Simulation summary

Compound; Case; Functional; Remark; I_IR per cell (E ⊥ surface) [km/mol]
bare buckled-dimer Si(100)-p(2×2) surface; "band of the Hf-Cl stretch of Cl bonded to Hf (the higher in wavenumber of 2 such; one mode per cell) at the reacting site after the step HfCl4 → HfCl3* + Cl*, 1.2 nm² cell"; r2SCAN+rVV10; "not checked against measurements; this method's intensities are noisy on Si and Ge, and weak ones by twofold or more; the product may have lower forms"; 19
hydroxylated (101) face of α-cristobalite SiO2 with 4.9 OH nm⁻² present as single silanols; "band of the O-H stretch of OH bonded to Si (the higher in wavenumber of 2 such; one mode per cell) at the reacting site before the step O-SiH2I* + H2O → O-SiH2(OH)* + HI (earlier: SiH2I2 binds at O-H and loses I as HI), 1.6 nm² cell"; DFT-PBEsol; not checked against measurements; 37